Crystal; Case; Functional; Remark; Shift of the electron barrier (doped less clean) [eV]
S in place of As at the interface of Ag(110) on GaAs(110); 2.2×10¹⁴ per cm²; DFT (r2SCAN); "a lone dopant may differ; an idealized interface; this method failed its lab check on Si and Ge"; -0.02
Si(001)/TiSi(111) heterointerface with Sb atoms occupying Si sites; 1.12×10¹⁴ atoms/cm²; DFT (r2SCAN); "an idealized interface; this method failed its lab check"; -0.11
CoSi2(001)/Si(001) interface with 1/2 ML of Co and Ge substituted for Si; 1.69×10¹⁴ atoms/cm²; DFT (r2SCAN); "an idealized interface; this method failed its lab check"; -0.01
Sn in place of Ga at the interface of Al(001) on GaAs(001), ending in As; 1.56×10¹⁴ per cm²; hybrid DFT (HSE06); "an idealized interface; the same calculation in r2SCAN failed its lab check on Si and Ge"; -0.54
Mg-for-Ga substitution at the HfN(111)/GaN(0001) interface; 2.85×10¹⁴ atoms/cm²; DFT (r2SCAN); "another sort of site lies lower; a lone dopant may differ; an idealized interface; this method failed its lab check on Si and Ge"; 1.14
NiSi(001)/Si(001) interface with W substituted for Ni; 1.12×10¹⁴ atoms/cm²; hybrid DFT (HSE06); "a lone dopant may differ; an idealized interface; the same calculation in r2SCAN failed its lab check"; -0.09
Se substituting for Si at the PtSi(001)/Si(001) interface; 0.84×10¹⁴ atoms/cm²; DFT (r2SCAN); "the Fermi level reaches a band edge; an idealized interface; this method failed its lab check"; -0.29
Si(111)/NiSi(100) heterointerface with Al atoms occupying Si sites; 1.3×10¹⁴ atoms/cm²; DFT (r2SCAN); "an idealized interface; this method failed its lab check"; 0.04
Be impurity on the Ga site at the Pt(001)/GaAs(001) interface; 1.56×10¹⁴ atoms/cm²; DFT (r2SCAN); "a nearly equal site gives another shift; a lone dopant may differ; an idealized interface; this method failed its lab check on Si and Ge"; -0.04
Si(001)/Ti5Si3(10-11) heterointerface with As atoms occupying Si sites; 1.69×10¹⁴ atoms/cm²; DFT (r2SCAN); "another sort of site lies lower; an idealized interface; this method failed its lab check"; 0.00
antimony substituting for nitrogen at the Pt(001)/GaN(0001) interface; 1.42×10¹⁴ atoms/cm²; hybrid DFT (HSE06); "a nearly equal site gives another shift; carriers limit the shift; a coarse k-mesh; a lone dopant may differ; an idealized interface; the same calculation in r2SCAN failed its lab check on Si and Ge"; -1.07